- tetragonal LaPd8Au4 in I4/mmm, no. 139: DFT-r2SCAN electrons per atom (filled shells, La 5d) 1.8, band centre from the Fermi level (filled shells, La 5d) -2.83 eV, electrons per atom (filled shells, La 4f) 0.2, band centre from the Fermi level (filled shells, La 4f) -1.88 eV, electrons per atom (filled shells, Pd 4d) 9.4, band centre from the Fermi level (filled shells, Pd 4d) -1.94 eV